DFT results

VNbO₄ (#26) by DFT (LDA) => DOS within ~0.4 eV of EF 0.555 states/eV per atom, electron spin polarization in an energy window around EF 84.67 %, maximum spin magnetic moment on a single atom 1.685 Bohr magnetons